| compound | space group | theory | mean Bader charge (Fe) [e] | mean Bader charge (P) [e] |
|---|---|---|---|---|
| Fe3P | I-4 | r2SCAN meta-GGA | 0.32 | -0.97 |